Calculated properties

Formula & Case & Functional & ⁶⁹Ga quadrupole coupling constant [MHz] & net spin within the atom's Voronoi cell [electrons] \\
\hline
wurtzite gallium nitride & Ga-site Ge paired with the Ga vacancy (Ge_Ga–V_Ga), charge 0, spin 1, about C1 symmetry, nucleus: Ga with 4 N at 1.92 to 1.95 Å, 1.92 Å from the atom with the most spin, the lower in isotropic coupling's size of 2 such & DD-PBE0 on HSE06 geometries & 11.3 & -0.004 \\